Computed values

Calculations on the elementary step CHCHC* → CHC* + CH* on Ru/Si-terminated RuSi(110) in the CsCl structure, precovered with 14.4 Si nm⁻² (lateral cell area: 0.97 nm²) with rev-vdW-DF2 (remark: this method missed its lab check on clean surfaces' barriers; the barrier may be far too high, as the path may not begin at the reactant's lowest pose; the surface itself rearranges) yield a reaction barrier measured from the adsorbed reactant of 2.00 eV and an E$_{TS}$(covered) − E$_{TS}$(clean), both relative to the gas phase of 0.26 eV.
With r2SCAN+rVV10//rev-vdW-DF2, we obtain for the decomposition of surface-bound HCOOH to surface-bound HCOO and H on Mo(110) with 10.7 coadsorbed CO per nm² (lateral cell area: 1.12 nm²) (remark: the same calculation in rev-vdW-DF2 missed its lab check on clean surfaces' barriers) a reaction barrier measured from the adsorbed reactant of 0.86 eV, an E$_{TS}$ − E(separately adsorbed products) of 1.84 eV and an E$_{TS}$(covered) − E$_{TS}$(clean), both relative to the gas phase of 1.18 eV.
Calculations on the reaction IrO2* → IrO* + O* on Ir(100) with RPBE//rev-vdW-DF2 yield a reaction barrier measured from the adsorbed reactant of 0.30 eV.
With optB88-vdW//rev-vdW-DF2, we obtain for the reaction Si(CH3)2* → SiCH3* + CH3* on Al/Cu-terminated η2-CuAl(001) (axes b < c < a) (remark: the same calculation in rev-vdW-DF2 missed its lab check) a reaction barrier measured from the adsorbed reactant of 0.90 eV.
With RPBE//rev-vdW-DF2, we obtain for the reaction RhCp(CO)2* → RhCp(CO)* + CO* on Rh(211) (remark: a bond is so stretched that an adsorbate may be little more than its pieces; the path may not begin at the reactant's pose; it probably has a faster way to split) a reaction barrier measured from the adsorbed reactant of 0.13 eV.
Calculations on the reaction AlI3* → AlI2* + I* on Al-terminated θ-CuAl2(001) precovered with 15.7 Al per nm² (lateral cell area: 1.46 nm²) with RPBE//rev-vdW-DF2 (remark: an adsorbed state may be short-lived) yield a reaction barrier measured from the adsorbed reactant of 0.07 eV.
With rev-vdW-DF2, we obtain for the reaction Ru(cymene)(tmm)* → Ru(cymene)* + tmm* on Ru(0001) precovered with 7.5 NH per nm² (1.59 nm² cell, cymene: p-cymene, tmm: trimethylenemethane) (remark: this method missed its lab check on clean surfaces' barriers; the layer has a lower arrangement that the search missed; the layer rearranges into a lower form than its reference; only an estimate, as no saddle converged) a reaction barrier measured from the adsorbed reactant of 2.59 eV and an energy of the activated complex relative to the reactant in the gas phase of 1.63 eV.
Calculations on the Rh(CH$_{2}$CHCH$_{2}$)(CO)$_{2}$* → Rh(CH$_{2}$CHCH$_{2}$)(CO)* + CO* step on a mixed Al/Rh-terminated RhAl(110) slab carrying 7.9 co-adsorbed H per nm² (lateral cell area: 1.01 nm²) with optB88-vdW//rev-vdW-DF2 (remark: the same calculation in rev-vdW-DF2 missed its lab check on clean surfaces' barriers) yield a reaction barrier measured from the adsorbed reactant of 0.41 eV, an energy of the activated complex relative to the reactant in the gas phase of -1.82 eV and an E$_{TS}$(covered) − E$_{TS}$(clean), both relative to the gas phase of 0.81 eV.